DFT results

formula  space group  functional  antiferromagnetic-to-paramagnetic transition temperature [K]  mean-field estimate of the ordering temperature [K]  Weiss temperature [K]  bandwidth of spin-wave excitations [meV]  largest spin-wave velocity [km s⁻¹]  velocity of the slowest spin waves [km s⁻¹]
MnAl2I8  No. 12  r2SCAN+U+rVV10  1.2  1.8  -2.1  0.20  0.17  0.07